DFT results

We ran DFT (LDA) on VNb3 in Fm-3m and found that its density of states within about 0.2 eV of the Fermi energy is 1.683 states/eV per atom and its average vF is 4.335 10⁵ m/s.
When a neutral Te vacancy (site 1 of 7) in Pb2Cd5Te7 in P1 (28-atom cell) is calculated with DFT-PBEsol, the calculated largest Eg near the Fermi energy is 0.708 eV and the calculated highest occupied to lowest unoccupied eigenvalue gap is 0.708 eV.
We ran DFT (LDA) on Pt2MnTa in I4/mmm and found that its density of states within about 0.2 eV of the Fermi energy is 0.625 states/eV per atom, its average vF is 4.280 10⁵ m/s, its spin polarisation of the electronic states near the Fermi level is -7.80 % and its maximum spin magnetic moment on a single atom is 2.484 μB.
We ran SevenNet-0 (machine-learned potential) on Cu5AgNi2 in Pmm2 and found that its bulk elastic modulus is 142 GPa.
We ran PET-OMat-S (machine-learned potential) on Sn5Co2LuLa3 in Cm and found that its atomic volume is 25.4 Å³ per atom.
When neutral B in an interstitial position in CuCo2Y5 in Fmmm (vs. pure elements, 32 atoms/cell) is calculated with PET-OMat-S (machine-learned potential), the ΔEf is 0.24 eV.
When a neutral Sb-on-As antisite defect (site 1 of 4) in Al5Ga2As4Sb3 in R3m (vs. pure elements, 42 atoms/cell) is calculated with SevenNet-l3i5 (machine-learned potential), the ΔEf is 0.46 eV.
We ran HSE12s on In substituting for Pd in TiPdNi4 in F-43m (1 in 4) and found that its density of states within about 0.4 eV of the Fermi energy is 0.482 states/eV per atom.
When a neutral Hg-on-Se antisite defect (site 2 of 2) in Hg3SeTe2 in P3m1 (36-atom host supercell) is calculated with r²SCAN+D3(BJ)-ATM, the maximum spin magnetic moment on a single atom is 0.000 μB.
We ran DFT-HSE06 on a (110)-oriented Ag2NaCl3 surface in I4/mmm (11.0 Å thick film) and found that its specific surface energy is 0.13 J m⁻².
We ran DFT-PBEsol on the (010) surface of TaWMo2 in Immm (4.5 Å film) and found that its specific surface energy is 3.13 J m⁻².
We ran vdW-DF on a (10-10)-oriented AlGeO3 surface in P-31m (4.2 Å thick film) and found that its electron affinity is 3.83 eV.